Crystal, System, experimental value, Functional, Remark, Result
solid solution of calcium in rhodium at a temperature of 800 K, -, -, r2SCAN, -, segregation free energy at grain boundaries (ΔF_seg) -1.232 eV; segregation energy at the most favorable site -1.516 eV; change in crystal volume due to one solute atom 7.423 Å^3
rock-salt NdTe(100) on X1-La2SiO5(010), -, -, r2SCAN+rVV10, this method failed a lab check: work of separation, ideal work of separation 0.68 J m-2
Ta(110) on Mo-ended MoB2(0001) (rhombohedral MoB2 structure), -, -, r2SCAN+rVV10, -, interface distance d_int 2.35 Å
junction between GaAs0.8125P0.1875 and In0.375Al0.0625Ga0.5625P (substrate: GaAs(001)), -, -, HSE06 + SOC, -, barrier height for electrons going from GaAs0.8125P0.1875 to In0.375Al0.0625Ga0.5625P 0.194 eV; barrier height for holes going from GaAs0.8125P0.1875 to In0.375Al0.0625Ga0.5625P 0.396 eV; calculated bandgap of GaAs0.8125P0.1875 1.459 eV; calculated bandgap of In0.375Al0.0625Ga0.5625P 2.049 eV
"P-4m2 AlInP2(100) [zincblende (110)] on P-4m2 InGaAs2(112) [zincblende (110)], fit 3", -, -, HSE06, not checked against measurements, barrier height for holes going from AlInP2 to InGaAs2 -0.78 eV; barrier height for electrons going from InGaAs2 to AlInP2 0.81 eV
Mo0.25W0.75Se2/PtTeSe van der Waals heterostructure, -, -, HSE06 with r2SCAN's spin-orbit shift, -, calculated bandgap of PtTeSe 1.131 eV; calculated bandgap of Mo0.25W0.75Se2 1.741 eV
As in place of Si at the interface of NiSi(001) on Si(001), 1.12×10¹⁴ per cm², -, r2SCAN, the contact is strongly strained; the reference site may not be converged; an idealized interface; this method failed its lab check, impurity energy at the interface relative to the Si interior -0.84 eV; impurity segregation energy (interface minus bulk NiSi) -1.08 eV; dopant energy difference (NiSi interior minus Si interior) 0.24 eV
Nb3Ir/Ge(110) Schottky junction, -, -, r2SCAN with HSE06 band edges, this method failed its lab check, ΦBn 0.58 eV; ΦBp 0.07 eV
a-Al2O3/crystalline HfWC2 interface, -, -, r2SCAN, a learned potential made the glass; this method failed its lab check, effective workfunction Φ_eff 3.852 eV
hexagonal AlN(10-10)/hexagonal GaN(10-10) interface, -, "the interface of AlN with GaN: valence band offset 0.6 eV (GaN's edge is the higher, film, GaN grown on AlN, approximate, XPS); the interface of GaN with AlN: conduction band offset 2.1 eV (in size)", r2SCAN+rVV10 with HSE06 band edges, -, barrier height for holes going from AlN to GaN -0.85 eV; barrier height for electrons going from GaN to AlN 1.59 eV
amorphous SiO2/largely crystalline HfO2 with an oxide layer of 75% Y and 25% Gd, -, -, r2SCAN, a learned potential made the glass, gate threshold voltage shift -0.417 V; added thickness 2.607 Å; energy per cation with respect to the bulk crystalline oxide -0.079 eV
interfacial Ga occupying the Si site in the C54-TiSi2(111)/Si(001) contact, 1.12·10¹⁴ at./cm², -, r2SCAN, an idealized interface; this method failed its lab check, "energy difference ΔE for Si-site substitution in bulk-like Si, measured from the main interface site 0.97 eV; relative energy (Si site in the 7th atomic layer of Si vs. main interface site) 0.85 eV; site energy when replacing a host atom in the third silicon atomic layer, with the main interface site taken as zero 0.30 eV; E_rel (substitutional, Si atomic layer 2, main interface site = 0) 0.03 eV; relative energy E_rel on a lattice site in the 1st atomic plane of Si (main interface site taken as zero) 0.00 eV; substitutional impurity energy on the Si site in bulk C54-TiSi2, relative to the main interface site 0.73 eV"